First-principles data

DFT (r2SCAN) predicts that Pd on W's site in amorphous W64B20N16 (mean over sites) (remark: not checked against measurements; a learned potential made the glass; sites were chosen for an easy hop of the host's atom) has an E<sub>b</sub>(solute–V_W), neighbouring pair, positive for attraction of 0.34 eV, a ΔE‡ for the hop into a neighboring W vacancy of 0.36 eV and an activation energy offset from tungsten self-diffusion by vacancy hopping (migration energy difference minus vacancy binding energy) of -0.86 eV.
PBEsol on r2SCAN geometries predicts that W-site Au in amorphous Ru<sub>46</sub>W<sub>28</sub>N<sub>26</sub> (mean value over the sites sampled) (remark: not checked against measurements; a learned potential made the glass; only 1 site gave a value; sites were chosen for an easy hop of the host's atom) has an E<sub>b</sub>(solute–V_W), neighbouring pair, positive for attraction of -0.91 eV and an activation energy offset from tungsten self-diffusion by vacancy hopping (migration energy difference minus vacancy binding energy) of 0.84 eV.
RPBE on r2SCAN geometries gives W-site K in amorphous W<sub>39</sub>Si<sub>23</sub>N<sub>38</sub> (mean value over the sites sampled) (remark: not checked against measurements; a learned potential made the glass; some hops differ from the host atom's; only 2 sites gave a value; sites were chosen for an easy hop of the host's atom) an E<sub>b</sub>(solute–V_W), neighbouring pair, positive for attraction of 0.10 eV.
RPBE on r2SCAN geometries gives W-site In in amorphous W<sub>2</sub>C (mean value over the sites sampled) (remark: not checked against measurements; a learned potential made the glass; only 1 site gave a value; sites were chosen for an easy hop of the host's atom) an E<sub>b</sub>(solute–V_W), neighbouring pair, positive for attraction of -0.41 eV, a ΔE‡ for the hop into a neighboring W vacancy of 0.64 eV and an activation energy offset from tungsten self-diffusion by vacancy hopping (migration energy difference minus vacancy binding energy) of 0.07 eV.